{"compound": "LuBi2O4Cl", "space_group": "P4/mmm", "method": "the Bethe-Salpeter equation for an X-ray absorption spectrum (on r2SCAN's bands)", "X-ray absorption cross section at the first maximum of the chlorine K edge from the Bethe–Salpeter equation [Mb]": 0.23}
{"compound": "HfSe5", "space_group": "Cmcm", "method": "r2SCAN meta-GGA", "shear modulus of elasticity [GPa]": 12, "modulus of elasticity [GPa]": 31}
{"compound": "TaNb2Mo2", "space_group": "Cmcm", "system": "(151) surface", "method": "r2SCAN meta-GGA", "surface energy γ [J m-2]": 2.67}
{"compound": "ScInF6", "space_group": "R-3", "method": "r2SCAN+rVV10", "E_f [eV per atom]": -3.56}
{"compound": "Cu2HgSiS4", "space_group": "Pmn21", "method": "derived from AMSET without the carriers' screening of phonons (r2SCAN's bands fitted to HSE06's, with spin-orbit coupling), and from the phonons' Boltzmann equation (r2SCAN)", "figure of merit zT at 600 K and optimal hole doping, with κl scaled from its 300 K value": 0.562}
{"compound": "Pr2MgFeO6", "space_group": "C2/m", "method": "r2SCAN meta-GGA", "remark": "4f moments left out", "net magnetization [Bohr magnetons per atom]": 0.00}
{"compound": "LiSmSe2", "space_group": "R-3m", "method": "r2SCAN meta-GGA", "remark": "4f levels left out", "calculated band gap [eV]": 1.80}
{"compound": "Bi3VO7", "space_group": "P-1", "method": "r2SCAN+rVV10", "shear modulus of elasticity [GPa]": 30, "modulus of elasticity [GPa]": 77}
{"compound": "Sr3ZnTa2O9", "space_group": "P-3m1", "method": "r2SCAN with the gap of HSE06, with independent particles", "maximum refractive index over all polarization directions at a wavelength of 450 nm": 2.07}
{"compound": "Ruddlesden–Popper Ba3Sn2O7", "method": "HSE06 hybrid DFT", "calculated minimum vertical gap between the valence and conduction bands [eV]": 3.87}
{"compound": "CaIr2O6", "space_group": "P-31m", "system": "(0001) surface", "method": "r2SCAN meta-GGA", "E_vac − E_VBM [eV]": 5.89}
{"compound": "AuSCl", "space_group": "P2_1/c", "method": "rev-vdW-DF2", "V/N [Å³/atom]": 24.9}